Calculated properties

LiCl (F-43m), Cd_{Li} center, 1 in every 27 substituted
functional: AM05
computed widest band gap in the vicinity of the Fermi level: 3.577 eV
computed HOMO-LUMO gap: 0.321 eV
measured: undoped LiCl (Fm-3m): band gap = 9.5 eV (approximate, exciton absorption not clearly separated, optical absorption)

Ag3Zn4Al2 (C2/m), Vac_{Ag} (q = 0) center (next to 2 Ag, 3 Al and 7 Zn), 36-atom supercell, referenced to the pure elements
functional: HSE06
remark: doubtful: it includes the strain energy of another functional's geometry
defect formation enthalpy ΔHf: 0.45 eV